Computed values

At the DFT (r2SCAN) level, Al$_{2}$Sc$_{3}$B$_{2}$ in Cmmm shows a volume of 15.1 Å³/atom.

At the DFT (PBEsol) level, CuAl7Ti8N16 in P-1 shows a volume of 8.9 Å³/atom.

At the DFT (r2SCAN) level, SnBa$_{2}$ in Pnma shows a volume of 44.5 Å³/atom.

According to DFT (r2SCAN), NbNi12Ga3 in P4/mmm has a volume of 11.3 Å³/atom.

According to DFT (r2SCAN), Y$_{2}$AsO in Pmmn has a volume of 21.0 Å³/atom.

According to r2SCAN+rVV10, chalcopyrite BeSiAs$_{2}$ has a volume of 18.8 Å³/atom.

At the DFT (r2SCAN) level, Ca5Ir in Pnma shows a volume of 34.0 Å³/atom.

According to r2SCAN+rVV10, Mg$_{12}$CTe$_{8}$Se$_{4}$ in P1 (no spin) has a volume of 29.1 Å³/atom.